Formula  Space group  Method  K/μ  v_l [km s⁻¹]  Shear wave velocity [km s⁻¹]  Debye sound velocity v_D [km s⁻¹]  Debye temperature θ_D [K]  Lower limit of lattice thermal conductivity [W/mK]
Sn4SeS3  Pm  r2SCAN+rVV10  1.52  3.36  1.99  2.21  224  0.47